Calculations on a perovskite (SrTiO3)_4 cell with 1 H inserted interstitially and Ga occupying 1 of the Ti positions (most stable configuration found, stress-free, Pm symmetry, pseudocubic setting (a ≤ b ≤ c)) with r²SCAN+rVV10 (remark: not checked against measurements; the cell is polar, so this may be a frozen ferroelectric's response; omits the quantum motion that keeps real SrTiO3 non-polar; includes local shifts around the defects) yield an ionic polarization calculated from formal charges of 12.1 μC cm⁻².

With LDA, we obtain for a (001) superlattice of perovskite SrTiO3 and BaTiO3 (1 and 1 cation planes in turn, stress-free, space group Cm, pseudocubic axes a ≤ b) (remark: not checked against measurements; the cell is polar, so this may be a frozen ferroelectric's response; omits the quantum motion that keeps real SrTiO3 non-polar) an ionic polarization calculated from formal charges of 12.7 μC cm⁻².

With r²SCAN+rVV10, we obtain for anatase TiO2 with 1 Ti replaced by Zn plus 1 Zn interstitial per 8 f.u. (lowest-energy configuration found, zero stress, space group P1, axes of the ideal anatase cell with a ≤ b) (remark: not checked against measurements; the cell is polar, so this may be a frozen ferroelectric's response; includes local shifts around the defects) an ionic polarization calculated from formal charges of 9.2 μC cm⁻².

Calculations on Zr-substituted perovskite BaTiO3 (5 Zr on Ti sites per 8 formula units) (one quasi-random cell, stress-free, space group Amm2, pseudocubic axes a ≤ b ≤ c) with r²SCAN+rVV10 (remark: not checked against measurements; functionals give different space groups; the cell is polar, so this may be a frozen ferroelectric's response; includes local shifts around the defects) yield an ionic polarization calculated from formal charges of 10.7 μC cm⁻².

With PBEsol, we obtain for perovskite SrTiO3 ((001) film at +2% biaxial strain, space group Ima2, pseudocubic axes a ≤ b) (remark: not checked against measurements; the cell is polar, so this may be a frozen ferroelectric's response; omits the quantum motion that keeps real SrTiO3 non-polar) an ionic polarization calculated from formal charges of 26.2 μC cm⁻².

Calculations on rutile TiO2 with 1 Ti replaced by Be and 1 oxygen vacancy in a supercell of 8 formula units (lowest in energy of the arrangements tried, relaxed to σij = 0, P1 space group, indexed on the ideal rutile cell with a ≤ b) with r²SCAN+rVV10 (remark: not checked against measurements; the cell is polar, so this may be a frozen ferroelectric's response; undoped rutile TiO2 comes out much too soft; includes local shifts around the defects) yield an ionic polarization calculated from formal charges of 22.5 μC cm⁻².

Calculations on rutile TiO2 with 2 Ti replaced by Al and 1 oxygen vacancy in a supercell of 8 formula units (most stable configuration found, (110)-oriented film coherently strained on SnO2, P1 symmetry, ideal rutile axes with a ≤ b) with LDA (remark: not checked against measurements; the cell is polar, so this may be a frozen ferroelectric's response; undoped rutile TiO2 comes out much too soft; includes local shifts around the defects) yield an ionic polarization calculated from formal charges of 12.0 μC cm⁻².

With PBEsol, we obtain for anatase TiO2 with 2 Dy for Ti and 1 O vacancy in 12 formula units (lowest arrangement found, stress-free, space group P1, the ideal anatase cell's axes a ≤ b) (remark: not checked against measurements; the anatase cell is partly reconstructed; the cell is polar, so this may be a frozen ferroelectric's response; includes local shifts around the defects) an ionic polarization calculated from formal charges of 23.0 μC cm⁻².

With PBEsol, we obtain for a rutile cell of 8 TiO2 formula units in which 1 Mg and 2 Ta occupy Ti sites (lowest-energy atomic arrangement found, Imm2 after optimization at zero stress, referred to ideal rutile axes a ≤ b) (remark: not checked against measurements; functionals disagree on how polar it is; the cell is polar, so this may be a frozen ferroelectric's response; undoped rutile TiO2 comes out much too soft; includes local shifts around the defects) an ionic polarization calculated from formal charges of 9.2 μC cm⁻².

Calculations on Hf-doped rutile TiO2 (2 Hf replacing Ti in 8 formula units) (one quasi-random supercell, fully relaxed lattice, P1 symmetry, parent rutile axes a ≤ b) with r²SCAN+rVV10 (remark: not checked against measurements; the cell is polar, so this may be a frozen ferroelectric's response; undoped rutile TiO2 comes out much too soft; includes local shifts around the defects) yield an ionic polarization calculated from formal charges of 10.3 μC cm⁻².

With LDA, we obtain for the perovskite modification of BaTiO3 (film orientation: (001), biaxial strain: -1%, SG: P4mm, axes: pseudocubic, a ≤ b) (remark: not checked against measurements; functionals give different space groups; the cell is polar, so this may be a frozen ferroelectric's response) an ionic polarization calculated from formal charges of 17.7 μC cm⁻².

With r²SCAN+rVV10, we obtain for the perovskite modification of KNbO3 (film orientation: (001), biaxial strain: 0%, SG: R3m, axes: pseudocubic, a ≤ b) (remark: not checked against measurements; the cell is polar, so this may be a frozen ferroelectric's response) an ionic polarization calculated from formal charges of 25.5 μC cm⁻².

Calculations on Hf-doped rutile TiO2 (1 Hf replacing Ti in 8 formula units) (film orientation: (001), biaxial strain: +2%, SG: C2, axes: ideal rutile cell, a ≤ b) with r²SCAN+rVV10 (remark: not checked against measurements; functionals disagree on how polar it is; the cell is polar, so this may be a frozen ferroelectric's response; undoped rutile TiO2 comes out much too soft; includes local shifts around the defects) yield an ionic polarization calculated from formal charges of 5.8 μC cm⁻².

With PBEsol, we obtain for anatase TiO2 co-doped with 1 B substituting for Ti and 1 interstitial H per 8 formula units (lowest-energy configuration found, zero stress, space group P1, axes of the ideal anatase cell with a ≤ b) (remark: not checked against measurements; the cell is polar, so this may be a frozen ferroelectric's response; includes local shifts around the defects) an ionic polarization calculated from formal charges of 26.1 μC cm⁻².

Calculations on Ba-substituted perovskite SrTiO3 (4 Ba on Sr sites per 8 formula units) (one quasi-random cell, (110) film at +2% biaxial strain, space group Cc, pseudocubic axes a ≤ b) with r²SCAN+rVV10 (remark: not checked against measurements; for one orientation of the dopants; the cell is polar, so this may be a frozen ferroelectric's response; omits the quantum motion that keeps real SrTiO3 non-polar; includes local shifts around the defects) yield an ionic polarization calculated from formal charges of 26.1 μC cm⁻².

With LDA, we obtain for anatase TiO2 with 1 Ti replaced by Be plus 1 Be interstitial per 8 f.u. (lowest-energy configuration found, zero stress, space group P1, axes of the ideal anatase cell with a ≤ b) (remark: not checked against measurements; the cell is polar, so this may be a frozen ferroelectric's response; includes local shifts around the defects) an ionic polarization calculated from formal charges of 17.7 μC cm⁻².

Calculations on perovskite SrTiO3 with 1 Ti replaced by Ga and 1 O by F in a supercell of 4 formula units (most stable configuration found, stress-free, Pm symmetry, pseudocubic setting (a ≤ b ≤ c)) with r²SCAN+rVV10 (remark: not checked against measurements; the cell is polar, so this may be a frozen ferroelectric's response; omits the quantum motion that keeps real SrTiO3 non-polar; includes local shifts around the defects) yield an ionic polarization calculated from formal charges of 9.4 μC cm⁻².

With PBEsol, we obtain for Ca-substituted perovskite BaTiO3 (5 Ca on Ba sites per 8 formula units) (Pmm2 structure, single quasi-random cell, no applied stress, pseudo-cubic axes a, b, c from shortest to longest) (remark: not checked against measurements; the perovskite cell's tilts and polarity may come from its cation order; the cell is polar, so this may be a frozen ferroelectric's response; includes local shifts around the defects) an ionic polarization calculated from formal charges of 37.2 μC cm⁻².

With PBEsol, we obtain for rutile TiO2 with 2 Ti replaced by Lu and 1 oxygen vacancy in a supercell of 12 formula units (lowest-energy configuration found, zero stress, space group Pm, axes of the ideal rutile cell with a ≤ b) (remark: not checked against measurements; the rutile cell can't hold a distortion that may lower it; the cell is polar, so this may be a frozen ferroelectric's response; undoped rutile TiO2 comes out much too soft; includes local shifts around the defects) an ionic polarization calculated from formal charges of 8.7 μC cm⁻².

Calculations on perovskite SrTiO3 with 2 Sr replaced by La and 2 Ti by Al in a supercell of 8 formula units (monoclinic Cm, one special quasirandom structure, stress-free, pseudocubic axes a ≤ b ≤ c) with PBEsol (remark: not checked against measurements; functionals disagree on whether it's polar; the cell is polar, so this may be a frozen ferroelectric's response; omits the quantum motion that keeps real SrTiO3 non-polar; includes local shifts around the defects) yield an ionic polarization calculated from formal charges of 2.3 μC cm⁻².

Calculations on rutile TiO2 with 2 Al for Ti and 1 O vacancy in 8 formula units (lowest arrangement found, (110) film at -1% biaxial strain, space group Cm, the ideal rutile cell's axes a ≤ b) with PBEsol (remark: not checked against measurements; the cell is polar, so this may be a frozen ferroelectric's response; undoped rutile TiO2 comes out much too soft; includes local shifts around the defects) yield an ionic polarization calculated from formal charges of 15.6 μC cm⁻².

Calculations on rutile TiO2 with 2 Ti replaced by Y and 1 oxygen vacancy in a supercell of 8 formula units (lowest-energy config. found, film: (110), biaxial strain: -2%, SG P1, axes: ideal rutile with a ≤ b) with LDA (remark: not checked against measurements; for one orientation of the dopants; the cell is polar, so this may be a frozen ferroelectric's response; undoped rutile TiO2 comes out much too soft; includes local shifts around the defects) yield an ionic polarization calculated from formal charges of 7.7 μC cm⁻².

With r²SCAN+rVV10, we obtain for TiO2 (anatase, 8 f.u.) with Ti partially replaced by 2 Y and 1 Mo (lowest-energy configuration found, zero stress, space group P1, axes of the ideal anatase cell with a ≤ b) (remark: not checked against measurements; the anatase cell is partly reconstructed; the cell is polar, so this may be a frozen ferroelectric's response; includes local shifts around the defects) an ionic polarization calculated from formal charges of 12.6 μC cm⁻².

With PBEsol, we obtain for Hf-substituted perovskite SrTiO3 (1 Hf on Ti sites per 4 formula units) (pseudomorphic (001) layer, equibiaxial strain -3%, crystal symmetry P4, pseudocubic axis convention a ≤ b) (remark: not checked against measurements; for one orientation of the dopants; the cell is polar, so this may be a frozen ferroelectric's response; omits the quantum motion that keeps real SrTiO3 non-polar; includes local shifts around the defects) an ionic polarization calculated from formal charges of 13.7 μC cm⁻².

With PBEsol, we obtain for a rocksalt-structured SrO/BaO superlattice with (110) interfaces (P4mm phase, stress-free 1/1 cation-layer sequence, a ≤ b along the pseudocubic axes) (remark: not checked against measurements; functionals disagree on how polar it is; the cell is polar, so this may be a frozen ferroelectric's response) an ionic polarization calculated from formal charges of 11.0 μC cm⁻².

Calculations on perovskite SrTiO3 with 1 Sr replaced by La and 1 Ti by Al in a supercell of 4 formula units (lowest arrangement found, (111) film clamped to the lattice of SrRuO3, space group P1, pseudocubic axes a ≤ b ≤ c) with PBEsol (remark: not checked against measurements; functionals disagree on how polar it is; for one orientation of the dopants; the cell is polar, so this may be a frozen ferroelectric's response; omits the quantum motion that keeps real SrTiO3 non-polar; includes local shifts around the defects) yield an ionic polarization calculated from formal charges of 5.3 μC cm⁻².

Calculations on rutile TiO2 ((110) film clamped to the lattice of IrO2, space group Cmm2, the ideal rutile cell's axes a ≤ b) with PBEsol (remark: not checked against measurements; the cell is polar, so this may be a frozen ferroelectric's response; undoped rutile TiO2 comes out much too soft) yield an ionic polarization calculated from formal charges of 46.2 μC cm⁻².

Calculations on rutile TiO2 with 1 Al for Ti and 1 interstitial H in 16 formula units (lowest arrangement found, stress-free, space group P1, the ideal rutile cell's axes a ≤ b) with PBEsol (remark: not checked against measurements; the rutile cell can't hold a distortion that may lower it; the cell is polar, so this may be a frozen ferroelectric's response; undoped rutile TiO2 comes out much too soft; includes local shifts around the defects) yield an ionic polarization calculated from formal charges of 6.6 μC cm⁻².

With LDA, we obtain for rutile TiO2 with 1 Ti replaced by Mg and 1 oxygen vacancy in a supercell of 8 formula units (most stable of the configurations tested, unstressed, monoclinic Cm, axes as in ideal rutile with a ≤ b) (remark: not checked against measurements; the cell is polar, so this may be a frozen ferroelectric's response; undoped rutile TiO2 comes out much too soft; includes local shifts around the defects) an ionic polarization calculated from formal charges of 15.5 μC cm⁻².

With r²SCAN+rVV10, we obtain for the anatase polymorph of TiO2 with 1 O-site vacancy and substitution of 1 Ti by Ca per 16 formula units (lowest-energy configuration found, zero stress, space group Pm, axes of the ideal anatase cell with a ≤ b) (remark: not checked against measurements; functionals give different space groups; the cell is polar, so this may be a frozen ferroelectric's response; includes local shifts around the defects) an ionic polarization calculated from formal charges of 1.9 μC cm⁻².

With LDA, we obtain for perovskite SrTiO3 with 1 Sr replaced by La and 1 Ti by Al in a supercell of 4 formula units ((001) thin film with +2% in-plane biaxial strain, most stable arrangement tested, P1 phase, a ≤ b in pseudocubic notation) (remark: not checked against measurements; functionals disagree on how polar it is; for one orientation of the dopants; the cell is polar, so this may be a frozen ferroelectric's response; its symmetry isn't settled; omits the quantum motion that keeps real SrTiO3 non-polar; includes local shifts around the defects) an ionic polarization calculated from formal charges of 4.8 μC cm⁻².

With PBEsol, we obtain for the 8-formula-unit perovskite SrTiO3 cell containing 2 Ta in place of Ti and 1 vacant Sr site (most stable configuration found, fully relaxed, P2 symmetry, pseudocubic a ≤ b ≤ c) (remark: not checked against measurements; the cell is polar, so this may be a frozen ferroelectric's response; omits the quantum motion that keeps real SrTiO3 non-polar; includes local shifts around the defects) an ionic polarization calculated from formal charges of 11.9 μC cm⁻².